{"formula": "WSiC2", "sg": "R3m, no. 160", "xc": "DFT (PBEsol)", "stiffness matrix element C13 [GPa]": 126.3, "stiffness matrix element C33 [GPa]": 461.1, "stiffness matrix element C44 [GPa]": 80.17, "polarization-averaged intraband plasma energy [eV]": 3.598, "ħω_p,ab [eV]": 3.893, "bare c-axis plasma frequency ωp,c [eV]": 2.919}